compound  symmetry  method  remark  calculated energy gap [eV]
cubic UDyO4  Fd-3m  HSE06  4f levels left out  2.49
cubic W2Cs6O9  Fm-3m  HSE06  -  2.95
cubic TaRaO3  Pm-3m  r2SCAN  -  0.00
rhombohedral ZnCdHg2Te4  R3m  HSE06  -  0.62
cubic AlVFe2  F-43m  HSE06  -  0.00
trigonal Y4As2Se3  P-3m1  HSE06  -  1.08
orthorhombic Mg11GdSi12O36  Pmm2  r2SCAN0  -  2.54
trigonal MnBi10Te7  P3m1  HSE06  -  0.00